DFT results

compound & symmetry & system & lab value & method & magnetic moment per atom [μB/atom] \\
\hline
MnFeTi4O8 & No. 216 & +1% isotropic strain within the (001) plane & - & GGA-PBEsol & 0.5 \\
Co9Cu5 & No. 156 & -2.4% isotropic strain within the (0001) plane & - & GGA-PBEsol & 1.0 \\
Rb3Mn2VO8 & P-3m1 & - & - & r²SCAN & 0.4 \\
HfVTiO6 & No. 156 & at 5 GPa & - & r²SCAN & 0.1 \\
AgCrSeTe & No. 160 & +1.5% isotropic strain within the (0001) plane & - & MS2 & 0.8 \\
FePt2Pd & No. 47 & - & - & GGA-PBE & 1.0 \\
Fe3Co2Cu7 & P-4m2 & at 8 GPa & - & GGA-PBEsol & 0.9 \\
AgCrP2Se6 & - & sheet, +3.6% uniaxial strain in its plane, at right angles to a shortest lattice vector, other dimensions held & - & HSE06 & 0.3 \\
ZrNi4P2 & No. 136 & - & - & GGA-PBE & 0.0 \\
fcc Co & - & starting from orthorhombic Fmmm & saturation moment per atom = 1.7 μB (fcc, approximate value) & r²SCAN & 1.8 \\
Fe5Pt2Ni3 & No. 10 & at 4 GPa & - & GGA-PBEsol & 1.6 \\
Mn2Co4SiSb & No. 166 & - & - & GGA-PBE & 1.3 \\